First-principles data

## CaIn5O8 [F-43m, no. 216]
r2SCAN meta-GGA results
√⟨v_F²⟩: 6.38 10⁵ m/s

## FeSbO4 [I4_1md, no. 109]
r2SCAN+U with the gap of HSE06, with independent particles results
k_film(248 nm): 0.87
film refractive index at 248 nm: 2.46